Calculations on Pt<sub>3</sub>ZrTeSe<sub>7</sub> (P3m1, no. 156) (at 1 gigapascals) with r²SCAN+D3(BJ) yield a ΔV/V<sub>0</sub> of -3.190 %.
Calculations on Pb<sub>2</sub>Cd<sub>3</sub>SeTe<sub>4</sub> (I4mm, no. 107) (at 1.5 gigapascals) with DFT (r2SCAN) yield a ΔV/V<sub>0</sub> of -2.959 %.